4H-silicon carbide (space group P6_3mc, no. 186), complex of substitutional vanadium on the silicon site and substitutional beryllium on the silicon site, 4H polytype, charge -2, spin 1/2, on the hexagonal site of Si and the quasi-cubic site of Si, about Cs symmetry, nucleus: Be with 4 C at 1.88 to 1.96 Å, part of the defect, 2.9 Å from the atom with the most spin by HSE → ⁹Be isotropic hyperfine interaction constant a 0.67 MHz, ⁹Be anisotropic hyperfine parameter b (A∥ = a + 2b) -0.43 MHz, quadrupole interaction constant eQV_zz/h for ⁹Be 0.47 MHz, quadrupole asymmetry parameter 0.04, spin-up minus spin-down electron count in the atom's Voronoi cell -0.006 electrons, p-projected spin magnetization within the atom's PAW sphere -0.003 electrons
zinc blende gallium arsenide (space group F-43m, no. 216), complex of substitutional oxygen on the arsenic site and substitutional beryllium on the gallium site, charge -1, spin 1/2, about Cs symmetry, nucleus: Be with 1 O at 1.62 Å and 3 As at 2.32 to 2.47 Å, part of the defect, 3.75 Å from the atom with the most spin by PBEsol on HSE06 geometries (remark: this charge is never the stable one) → ⁹Be isotropic hyperfine interaction constant a 0.03 MHz, ⁹Be anisotropic hyperfine parameter b (A∥ = a + 2b) -0.24 MHz, quadrupole interaction constant eQV_zz/h for ⁹Be -0.91 MHz, spin-up minus spin-down electron count in the atom's Voronoi cell 0.013 electrons
cubic diamond (carbon), complex of beryllium at a substitutional site and beryllium at a substitutional site, charge 0, spin 1, about C3v symmetry, nucleus: Be with 3 C at 1.77 Å and 1 Be at 1.86 Å, part of the defect, 1.77 Å from the atom with the most spin by r2SCAN on HSE06 geometries → ⁹Be isotropic hyperfine interaction constant a 8.85 MHz, ⁹Be anisotropic hyperfine parameter b (A∥ = a + 2b) 0.97 MHz, quadrupole interaction constant eQV_zz/h for ⁹Be 0.48 MHz, spin-up minus spin-down electron count in the atom's Voronoi cell 0.116 electrons
2H-aluminum nitride, complex of substitutional hafnium on the aluminum site and substitutional beryllium on the aluminum site, charge -1, spin 1/2, about C1 symmetry, nucleus: Be with 4 N at 1.77 to 1.94 Å, part of the defect, 2.92 Å from the atom with the most spin by DD-PBE0 on HSE06 geometries → ⁹Be isotropic hyperfine interaction constant a -0.72 MHz, ⁹Be anisotropic hyperfine parameter b (A∥ = a + 2b) -0.21 MHz, quadrupole interaction constant eQV_zz/h for ⁹Be 0.42 MHz, spin-up minus spin-down electron count in the atom's Voronoi cell 0.004 electrons